Q: What does r²SCAN give for Y2ZrInN (P4/mmm)?
A: The number of electrons in occupied 4d states per Y atom is 1.9, the EF-referenced center of mass of the occupied Y 4d partial DOS is -2.33 eV, the number of electrons in occupied 4d states per Zr atom is 2.8, the EF-referenced center of mass of the occupied Zr 4d partial DOS is -2.03 eV, the number of electrons in occupied 5s states per In atom is 1.1 and the EF-referenced center of mass of the occupied In 5s partial DOS is -6.12 eV.